Computed values

DFT (PBEsol) gives Pb₄HgTe₅ (space group I4/mmm, #139) ((001) biaxial strain, ε = +2%) a calculated band gap of 0.0 eV.
PET-OMAD-S (machine-learned potential) gives Ca₄PS₂Cl (space group I4/mmm, #139) a cell volume per atom of 23 Å3/atom.